Task: estimate the r²SCAN result for BaSrTlInI6 in R3, #146.
Answer: Debye temperature Θ_D from the average sound velocity 78.71 K

Task: estimate the r²SCAN result for the Zn_Ag[0] defect (site 4 of 4) in Ag9Zn2Ga in P4/mmm, #123 (24 atoms per supercell).
Answer: DOS near E_F (about ±0.4 eV) 0.275 states/eV per atom

Task: estimate the HSE06 result for Cd substituting for Al (next to 11 Mo and 1 Nb) in NbMo11Al4 in Amm2 (1 in 8).
Answer: DOS near E_F (about ±0.4 eV) 0.305 states/eV per atom

Q: What does vdW-DF3-opt2 give for the Hf2PSe(11-20) surface in R3m, #160 (3.6 Å thick film) (remark: doubtful: it includes the strain energy of another functional's geometry)?
A: The surface energy σ is 1.36 J/m^2.

Q: What does PBEsol give for Cd substituting for In in MgIn2Bi in P4/mmm (1 in 16)?
A: The substitution energy is 0.08 eV.

Q: What does PBEsol give for the Zn_Mn defect in phi-Mn3Al10 (1 out of 6)?
A: The substitution energy is 1.25 eV.

Q: What does AM05 give for TiPt8 in I4/mmm, #139?
A: The DOS near E_F (about ±0.4 eV) is 0.848 states/eV per atom.

Task: estimate the rev-vdW-DF2 result for N substituting for O in NiTeO in P4/nmm (12.5% N).
Answer: DOS near E_F (about ±0.4 eV) 0.734 states/eV per atom

Q: What does vdW-DF3-opt2 give for Bi4Te4SeS in P2/m, #10?
A: The highest zone-center phonon frequency of the computed cell is 173.9 cm⁻¹ and the mixing energy relative to Bi2Te2Se and Bi2Te2S in the R-3m structure is 2.306 meV per atom.

Q: What does HSE06 give for the (100) surface of Ba2CdP2 in Cmc21 (6.7 Å film)?
A: The IP is 3.65 eV.

Q: What does r²SCAN give for the Ir_Co defect (site 3 of 4) in ordered Ta0.75Nb0.25Co2 in P3m1, #156 (1 out of 24) (remark: doubtful)?
A: The total spin magnetic moment of the cell is 40.49 μ_B.

Task: estimate the vdW-DF3-opt1 result for the RbKAuAs(110) surface in Ama2, #40 (9.7 Å thick film).
Answer: electron affinity (EA) 1.86 eV

Q: What does r²SCAN give for Cs3RbGe2Cl6Br2 in Amm2, #38?
A: The volume per atom is 34.7 Å³ per atom.

Task: estimate the r²SCAN result for the CrCu8(100) surface in I4/mmm, #139 (7.6 Å thick film).
Answer: net spin moment 0.45 μB per atom

Task: estimate the rev-vdW-DF2 result for the In_Ga defect in Ti2Ru3Ga in P-3m1, #164 (1 out of 6).
Answer: DOS near E_F (about ±0.4 eV) 0.572 states/eV per atom

Q: What does HISS give for the (001) surface of Ni2Cu13 in P-1 (13.9 Å film)?
A: The E_vac − E_F is 4.38 eV.

Q: What does r²SCAN give for the Ni_Mn defect in V3Mn2Fe in P4/mmm, #123 (1 out of 8) (remark: doubtful)?
A: The substitution energy is 0.69 eV.

Task: estimate the r²SCAN result for Ge substituting for P (next to 5 Nb and 1 Ta) in Ta2Nb4As3P3 in Cm (1 in 9).
Answer: a-axis length 12.09 angstrom, lattice constant b 3.415 angstrom, lattice parameter c 10.17 angstrom, avg. dopant–NN distance (6 neighbors) 2.615 angstrom and relative change in mean atomic volume 0.589 %

Task: estimate the SG4 result for the V_Ba[0] defect (7-fold site) in Ba3MgAg3 in P-1, #2 (28 atoms per supercell).
Answer: DOS near E_F (about ±0.4 eV) 0.687 states/eV per atom

Q: What does r2SCAN+rVV10 give for the V_S[0] defect (site 2 of 4) in TiMoS2Se2 in Pm, #6 (24 atoms per supercell)?
A: The average outward relaxation of the first-neighbor shell around the defect is 0.000 angstrom and the greatest distance moved by any host atom is 0.085 angstrom.

Task: estimate the r²SCAN result for the Y_Tl[0] defect (site 1 of 2) in YTl2GaI6 in R3, #146 (30 atoms per supercell).
Answer: average outward relaxation of the first-neighbor shell around the defect -0.364 angstrom and greatest distance moved by any host atom 0.729 angstrom

Q: What does HSE06 give for the Rh6CuAl5(010) surface in Cmmm, #65 (12.6 Å thick film)?
A: The DOS near E_F (about ±0.2 eV) is 0.271 states/eV per atom.

Task: estimate the SevenNet-0 (machine-learned potential) result for Sc5RuAl4 in P4/mmm, #123.
Answer: second-order elastic constant C44 35.11 GPa, polycrystalline Poisson's ratio ν (Hill average) 0.382, v_L (polycrystal) 5.454 km s⁻¹, v_t (polycrystal) 2.385 km s⁻¹ and Debye temperature Θ_D from the average sound velocity 301.2 K

Task: estimate the r2SCAN+rVV10 result for the V_Pd[0] defect (site 5 of 5) in MgMnPd14 in P4/mmm, #123 (32 atoms per supercell) (remark: doubtful).
Answer: total spin magnetic moment of the cell 13.93 μ_B

Q: What does MS-B86bl give for Mg3Zn2In in P4/mmm?
A: The DOS near E_F (about ±0.2 eV) is 0.332 states/eV per atom.

Q: What does MACE-MPA-0 (machine-learned potential) give for SnSO in Imma, #74?
A: The volume per atom is 19.1 Å³ per atom.

Task: estimate the HSE06 result for the SrAgBi(110) surface in F-43m, #216 (12.5 Å thick film).
Answer: calculated minimum direct band gap 0.401 eV

Q: What does PBEsol give for the CuBiO3(001) surface in P2_1/c, #14 (16.7 Å thick film)?
A: The calculated band gap is 0.40 eV.

Q: What does HSE06 give for the Al_As[0] defect (site 1 of 7) in InAl7As7Sb in Cm, #8 (48 atoms per supercell) (remark: doubtful: the moment doesn't fit the electron count, so bands are partly filled on this k-mesh)?
A: The calculated largest E_g near the Fermi energy is 0.653 eV, the calculated energy of the lowest unoccupied state relative to the highest occupied state is 0.000 eV, the total spin magnetic moment of the cell is 1 μ_B and the largest on-site spin moment is 0.155 μ_B.

Q: What does HSE06 give for a (001) slab of WNiSi (film thickness ~10 Å, plane indexed on the ordered lattice, Mo replacing the outermost W atoms)?
A: The E_vac − E_F is 4.43 eV.

Task: estimate the PBEsol result for the ordered AlP0.5As0.5(11-20) surface in P-6m2, #187 (7.3 Å thick film).
Answer: mean NN distance 2.486 angstrom, z_max − z_min of the slab's atomic positions 6.979 angstrom and closest atom–atom distance 2.456 angstrom

Task: estimate the HSE06 result for the V_Pt[0] defect (site 1 of 2) in Ba8Pt3Pd2 in C2/m, #12 (26-atom supercell, elemental reference states) (remark: doubtful: it includes the strain energy of another functional's geometry).
Answer: E_form 1.25 eV